4H-silicon carbide, P$_\text{i}$, 4H host, 1×10²⁰ defects per cm³ in charge state +3, scattering by free electrons and holes omitted / PBEsol (partly with r2SCAN force constants) + T-matrix and Boltzmann transport (remark: the same calculation in r2SCAN missed its lab check on dopants that give free carriers; the defect's scattering is probably a little low; from a small supercell, whose images affect the defect strongly; the force constants are rough) / mean phonon-defect scattering rate at 2 THz (force-constant perturbation only) 0.078 ns⁻¹ / mean phonon-defect scattering rate at 3 THz (force-constant perturbation only) 0.45 ns⁻¹ / mean phonon-defect scattering rate at 4 THz (force-constant perturbation only) 1.7 ns⁻¹ / mean phonon-defect scattering rate at 6 THz (force-constant perturbation only) 14 ns⁻¹ / mean phonon-defect scattering rate at 8 THz (force-constant perturbation only) 150 ns⁻¹ / mean phonon-defect scattering rate at 12 THz (force-constant perturbation only) 160 ns⁻¹